{"compound": "baddeleyite (zirconium dioxide)", "system": "Hf_Zr–F_O, charge 0, spin 1/2, on the O site with 3 Zr at a mean 2.09 Å, about C1 symmetry, nucleus: Zr with 7 O at 2.07 to 2.26 Å, 3.39 Å from the atom with the most spin", "method": "DD-PBE0 on HSE06 geometries", "remark": "not checked against measurements", "quadrupolar coupling constant of ⁹¹Zr [MHz]": -27.1}
{"compound": "HZO", "space_group": "Pc, #7", "system": "W_Hf–Si_Hf, polar orthorhombic phase, Hf and Zr in alternate (001) planes, charge 0, spin 1, about C1 symmetry, nucleus: Zr with 7 O at 2.06 to 2.26 Å, 3.35 Å from the atom with the most spin", "method": "PBEsol on HSE06 geometries", "remark": "not checked against measurements", "quadrupolar coupling constant of ⁹¹Zr [MHz]": -19.4}